Calculated properties

crystal  space group  case  functional  remark  result
neptunium diantimonide (NpSb₂)  Cmce  (110)-oriented surface, d_slab = 4.3 Å  r2SCAN meta-GGA  doubtful: it includes the strain energy of another functional's geometry  surface energy γ 0.44 J/m²
TaW2Mo8  C2/m  (001) surface, 17.8 Å film  HSE06 hybrid DFT  -  D(E) averaged from about 0.2 eV below to about 0.2 eV above EF 0.466 states/eV per atom